| Crystal | Symmetry | Method | Result |
|---|---|---|---|
| intermetallic Ca<sub>2</sub>Pt<sub>4</sub>ZnGa<sub>3</sub> | P-4m2 | DFT-r2SCAN | electrons per atom (filled shells, Ga 4p) 2.5; band centre from the Fermi level (filled shells, Ga 4p) -3.55 eV |
| DyBCO (Ba2Cu3DyO7) | - | DFT-r2SCAN | electrons per atom (filled shells, Ba 5p) 5.9; band centre from the Fermi level (filled shells, Ba 5p) -10.89 eV; electrons per atom (filled shells, Dy 5d) 1.2; band centre from the Fermi level (filled shells, Dy 5d) -3.71 eV; electrons per atom (filled shells, Cu 3d) 9.2; band centre from the Fermi level (filled shells, Cu 3d) -2.78 eV |
| Ce<sub>3</sub>NiPt<sub>2</sub>InSn<sub>2</sub> | Amm2 | DFT-r2SCAN | electrons per atom (filled shells, Pt 5d) 8.9; band centre from the Fermi level (filled shells, Pt 5d) -3.57 eV; electrons per atom (filled shells, In 5s) 1.1; band centre from the Fermi level (filled shells, In 5s) -5.63 eV; electrons per atom (filled shells, In 5p) 2.1; band centre from the Fermi level (filled shells, In 5p) -2.43 eV |
| intermetallic TiMnGa<sub>2</sub> | P4/mmm | DFT-r2SCAN | electrons per atom (filled shells, Ti 3d) 3.0; band centre from the Fermi level (filled shells, Ti 3d) -1.55 eV; electrons per atom (filled shells, Mn 3d) 5.7; band centre from the Fermi level (filled shells, Mn 3d) -2.62 eV; electrons per atom (filled shells, Ga 4s) 1.1; band centre from the Fermi level (filled shells, Ga 4s) -7.18 eV |
| intermetallic GdRhIn<sub>2</sub> | Cmcm | DFT-r2SCAN | electrons per atom (filled shells, In 5s) 1.0; band centre from the Fermi level (filled shells, In 5s) -6.13 eV; electrons per atom (filled shells, In 5p) 2.1; band centre from the Fermi level (filled shells, In 5p) -2.88 eV |
| scandium nickel silicide (Sc<sub>2</sub>Ni<sub>3</sub>Si<sub>2</sub>) | Pbam | DFT-r2SCAN | electrons per atom (filled shells, Sc 3d) 2.0; band centre from the Fermi level (filled shells, Sc 3d) -2.22 eV; electrons per atom (filled shells, Ni 3d) 8.8; band centre from the Fermi level (filled shells, Ni 3d) -2.25 eV; electrons per atom (filled shells, Si 3p) 3.2; band centre from the Fermi level (filled shells, Si 3p) -3.79 eV |
| intermetallic Ca<sub>3</sub>Pd<sub>2</sub>Ga<sub>2</sub> | Pbcm | DFT-r2SCAN | electrons per atom (filled shells, Pd 4d) 9.5; band centre from the Fermi level (filled shells, Pd 4d) -3.22 eV; electrons per atom (filled shells, Ga 4s) 1.5; band centre from the Fermi level (filled shells, Ga 4s) -6.17 eV; electrons per atom (filled shells, Ga 4p) 2.9; band centre from the Fermi level (filled shells, Ga 4p) -1.81 eV |
| CaMg2Pd2Sn2 | R-3m | DFT-r2SCAN | electrons per atom (filled shells, Pd 4d) 9.5; band centre from the Fermi level (filled shells, Pd 4d) -3.01 eV; electrons per atom (filled shells, Sn 5s) 1.6; band centre from the Fermi level (filled shells, Sn 5s) -7.33 eV; electrons per atom (filled shells, Sn 5p) 3.6; band centre from the Fermi level (filled shells, Sn 5p) -2.29 eV |
| LuBi(BO<sub>3</sub>)<sub>2</sub> | R-3 | DFT-r2SCAN | electrons per atom (filled shells, Lu 5d) 1.1; band centre from the valence band top (filled shells, Lu 5d) -3.80 eV; electrons per atom (filled shells, Lu 4f) 14; band centre from the valence band top (filled shells, Lu 4f) -2.14 eV; electrons per atom (filled shells, Bi 6s) 1.9; band centre from the valence band top (filled shells, Bi 6s) -8.20 eV |
| intermetallic Hf<sub>2</sub>Ir<sub>5</sub>Ga | Pbam | DFT-r2SCAN | electrons per atom (filled shells, Ga 4p) 2.4; band centre from the Fermi level (filled shells, Ga 4p) -4.10 eV |
| thallium cerium tungsten oxide (TlCeW<sub>2</sub>O<sub>8</sub>) | C2/c | r²SCAN+U | electrons per atom (filled shells, Ce 4f) 1.2; band centre from the valence band top (filled shells, Ce 4f) -0.30 eV; electrons per atom (filled shells, W 5d) 3.0; band centre from the valence band top (filled shells, W 5d) -6.52 eV; electrons per atom (filled shells, O 2p) 4.8; band centre from the valence band top (filled shells, O 2p) -4.85 eV |
| Ag6GaSn | P4/mmm | DFT-r2SCAN | electrons per atom (filled shells, Ag 4d) 9.8; band centre from the Fermi level (filled shells, Ag 4d) -5.04 eV; electrons per atom (filled shells, Ga 4s) 1.5; band centre from the Fermi level (filled shells, Ga 4s) -6.34 eV; electrons per atom (filled shells, Ga 4p) 2.5; band centre from the Fermi level (filled shells, Ga 4p) -3.29 eV |
| Ru5Al6 | Immm | DFT-r2SCAN | electrons per atom (filled shells, Ru 4d) 7.7; band centre from the Fermi level (filled shells, Ru 4d) -2.06 eV; electrons per atom (filled shells, Al 3p) 1.9; band centre from the Fermi level (filled shells, Al 3p) -3.52 eV |
| intermetallic ZrCo<sub>6</sub>Sn<sub>6</sub> | P6/mmm | DFT-r2SCAN | electrons per atom (filled shells, Sn 5p) 2.9; band centre from the Fermi level (filled shells, Sn 5p) -4.02 eV |
| RbLi3S2 | C2/m | DFT-r2SCAN | electrons per atom (filled shells, Rb 4p) 6.0; band centre from the valence band top (filled shells, Rb 4p) -10.32 eV; electrons per atom (filled shells, S 3p) 5.4; band centre from the valence band top (filled shells, S 3p) -1.13 eV |
| calcium rhodium gallium germanide (CaRh<sub>2</sub>GaGe) | I4mm | DFT-r2SCAN | electrons per atom (filled shells, Rh 4d) 8.5; band centre from the Fermi level (filled shells, Rh 4d) -2.61 eV; electrons per atom (filled shells, Ga 4s) 1.3; band centre from the Fermi level (filled shells, Ga 4s) -6.64 eV; electrons per atom (filled shells, Ga 4p) 2.3; band centre from the Fermi level (filled shells, Ga 4p) -2.91 eV |
| Li2(OH)Cl | Pnma | DFT-r2SCAN | electrons per atom (filled shells, O 2p) 5.3; band centre from the valence band top (filled shells, O 2p) -1.43 eV; electrons per atom (filled shells, H 1s) 0.3; band centre from the valence band top (filled shells, H 1s) -4.16 eV; electrons per atom (filled shells, Cl 3p) 5.8; band centre from the valence band top (filled shells, Cl 3p) -1.13 eV |
| C<sub>2</sub>H<sub>7</sub>BF<sub>4</sub>N<sub>4</sub>O | P2<sub>1</sub>/c | r²SCAN+rVV10 | electrons per atom (filled shells, O 2p) 4.7; band centre from the valence band top (filled shells, O 2p) -2.27 eV; electrons per atom (filled shells, N 2p) 4.1; band centre from the valence band top (filled shells, N 2p) -4.87 eV; electrons per atom (filled shells, F 2p) 5.6; band centre from the valence band top (filled shells, F 2p) -3.86 eV |
| lithium protactinium sulfide (Li<sub>5</sub>PaS<sub>5</sub>) | C2/m | DFT-r2SCAN | electrons per atom (filled shells, Pa 6d) 2.9; electrons per atom (filled shells, Pa 5f) 1.7; band centre from the valence band top (filled shells, Pa 5f) -1.15 eV; electrons per atom (filled shells, S 3p) 4.9; band centre from the valence band top (filled shells, S 3p) -1.64 eV |
| CaInPuCl6 | P-31c | r²SCAN+U | electrons per atom (filled shells, Cl 3p) 5.5; band centre from the valence band top (filled shells, Cl 3p) -2.77 eV |
| intermetallic Sr<sub>2</sub>Pd<sub>3</sub>Bi<sub>3</sub> | Immm | r²SCAN+rVV10 | electrons per atom (filled shells, Pd 4d) 9.5; band centre from the Fermi level (filled shells, Pd 4d) -2.80 eV; electrons per atom (filled shells, Bi 6s) 1.7; band centre from the Fermi level (filled shells, Bi 6s) -11.30 eV; electrons per atom (filled shells, Bi 6p) 3.8; band centre from the Fermi level (filled shells, Bi 6p) -2.88 eV |
| niobium tungsten germanide (Nb<sub>14</sub>WGe) | Cmmm | DFT-r2SCAN | electrons per atom (filled shells, Ge 4p) 2.9; band centre from the Fermi level (filled shells, Ge 4p) -3.46 eV |
| francium palladium bromide (Fr<sub>2</sub>PdBr<sub>5</sub>) | P4/mmm | r²SCAN+rVV10 | electrons per atom (filled shells, Pd 4d) 8.7; band centre from the valence band top (filled shells, Pd 4d) -3.32 eV; electrons per atom (filled shells, Br 4p) 5.4; band centre from the valence band top (filled shells, Br 4p) -2.26 eV |
| Sr2NiN2 | I4/mmm | DFT-r2SCAN | electrons per atom (filled shells, Ni 3d) 8.4; band centre from the valence band top (filled shells, Ni 3d) -2.04 eV; electrons per atom (filled shells, N 2p) 4.6; band centre from the valence band top (filled shells, N 2p) -1.77 eV |
| gallium aluminum phosphide (GaAl<sub>2</sub>P<sub>3</sub>) | Cc | DFT-r2SCAN | electrons per atom (filled shells, Ga 4s) 1.0; band centre from the valence band top (filled shells, Ga 4s) -6.89 eV; electrons per atom (filled shells, Ga 4p) 1.9; electrons per atom (filled shells, Al 3p) 1.7; electrons per atom (filled shells, P 3p) 3.9; band centre from the valence band top (filled shells, P 3p) -2.61 eV |
| barium lanthanum tantalum oxide (Ba<sub>2</sub>LaTaO<sub>6</sub>) | Fm-3m | DFT-r2SCAN | electrons per atom (filled shells, Ba 5p) 5.9; band centre from the valence band top (filled shells, Ba 5p) -11.28 eV; electrons per atom (filled shells, La 5d) 1.4; band centre from the valence band top (filled shells, La 5d) -2.27 eV; electrons per atom (filled shells, La 4f) 0.3; band centre from the valence band top (filled shells, La 4f) -1.18 eV |
| intermetallic La<sub>2</sub>IrAg | Pnma | DFT-r2SCAN | electrons per atom (filled shells, Ag 4d) 9.8; band centre from the Fermi level (filled shells, Ag 4d) -4.96 eV |
| rhodium palladium indium carbide (Rh<sub>4</sub>Pd<sub>2</sub>In<sub>2</sub>C) | P4/mmm | DFT-r2SCAN | electrons per atom (filled shells, Rh 4d) 8.1; band centre from the Fermi level (filled shells, Rh 4d) -2.49 eV; electrons per atom (filled shells, Pd 4d) 9.3; band centre from the Fermi level (filled shells, Pd 4d) -2.70 eV; electrons per atom (filled shells, In 5s) 1.1; band centre from the Fermi level (filled shells, In 5s) -6.26 eV |
| NiPdAu2Bi6 | P21/c | r²SCAN+rVV10 | electrons per atom (filled shells, Bi 6s) 1.9; band centre from the Fermi level (filled shells, Bi 6s) -11.00 eV; electrons per atom (filled shells, Bi 6p) 3.2; band centre from the Fermi level (filled shells, Bi 6p) -3.16 eV |
| rubidium thallium tungsten sulfide (Rb<sub>3</sub>TlW<sub>2</sub>S<sub>8</sub>) | P-3m1 | r²SCAN+rVV10 | electrons per atom (filled shells, S 3p) 4.6; band centre from the valence band top (filled shells, S 3p) -1.91 eV |
| Ba<sub>3</sub>PbBr<sub>4</sub>F<sub>4</sub> | P4mm | r²SCAN+rVV10 | electrons per atom (filled shells, Br 4p) 5.7; band centre from the valence band top (filled shells, Br 4p) -0.80 eV; electrons per atom (filled shells, F 2p) 5.8; band centre from the valence band top (filled shells, F 2p) -2.88 eV |
| intermetallic SrPd<sub>2</sub>Al<sub>2</sub> | P4/nmm | DFT-r2SCAN | electrons per atom (filled shells, Pd 4d) 9.4; band centre from the Fermi level (filled shells, Pd 4d) -3.60 eV; electrons per atom (filled shells, Al 3p) 2.2; band centre from the Fermi level (filled shells, Al 3p) -2.68 eV |